ScAl (Pm-3m), dissolved W, rich limits set by the pure elements or spontaneous vacancies, ignoring other compounds by optB86b-vdW on r2SCAN geometries (remark: the same calculation in r2SCAN missed its lab check; this route is in doubt) → activation energy for Sc-vacancy-mediated diffusion at equilibrium under Sc-rich conditions, referenced to the most stable site 5.11 eV, equilibrium activation energy for diffusion by the Al vacancy mechanism, relative to its most stable site (Sc-rich limit) 3.45 eV, equilibrium activation energy for diffusion by the Sc vacancy mechanism, relative to its most stable site (Al-rich limit) 2.25 eV, activation energy for Al-vacancy-mediated diffusion at equilibrium under Al-rich conditions, referenced to the most stable site 4.40 eV